Computed values

Task: estimate the DFT (r2SCAN) result for LaOs2Si2 (space group I4/mmm).
Answer: density of states at the Fermi energy 0.42 per eV per atom

Task: estimate the DFT (r2SCAN) result for Na3PtF7 (space group Cm).
Answer: distance to the convex hull 59 meV per atom, cohesive energy of the solid 3.73 eV atom⁻¹, density 4.41 g/cc and ΔHf (incl. SOC) -2.377 eV atom⁻¹